orthorhombic VBiBa2O6 [Cmc21, No. 36] by r²SCAN → V–O nearest-neighbor distance 1.71 Å, Bi–O nearest-neighbor distance 2.21 Å, Ba–O nearest-neighbor distance 2.63 Å
tetragonal CuHfSi [I4/mmm, No. 139] by r²SCAN → Cu–Si nearest-neighbor distance 2.46 Å, Hf–Si nearest-neighbor distance 2.70 Å
KMnCr2O8 [P-1] by r2SCAN+U → Cr–O nearest-neighbor distance 1.59 Å, Mn–O nearest-neighbor distance 1.90 Å, K–O nearest-neighbor distance 2.75 Å
triclinic Sn2Cd3Rb2S8 [P-1, No. 2] by r2SCAN+rVV10 → Sn–S nearest-neighbor distance 2.39 Å, Cd–S nearest-neighbor distance 2.44 Å, Rb–S nearest-neighbor distance 3.46 Å
wurtzite GaSb by r2SCAN+rVV10 → Ga–Sb nearest-neighbor distance 2.64 Å
trigonal Tl2IrLiH6 [P-3m1, No. 164] by r²SCAN → Ir–H nearest-neighbor distance 1.67 Å, Li–H nearest-neighbor distance 2.06 Å, Tl–H nearest-neighbor distance 2.81 Å
rhombohedral ordered Rb0.5Na0.5HgBr3 [R-3, No. 148] by r2SCAN+rVV10 → Hg–Br nearest-neighbor distance 2.81 Å, Na–Br nearest-neighbor distance 2.91 Å, Rb–Br nearest-neighbor distance 3.42 Å
monoclinic C5H9N3 [P21/c, No. 14] by r2SCAN+rVV10 → H–N nearest-neighbor distance 1.04 Å, C–H nearest-neighbor distance 1.09 Å, C–N nearest-neighbor distance 1.30 Å